AuK2Br2Cl2 (Cmmm, no. 65), -0.5% (001) biaxial strain by DFT (PBEsol) (remark: without LO-TO splitting) -> maximum zone-center phonon frequency (no LO-TO splitting) 268 cm-1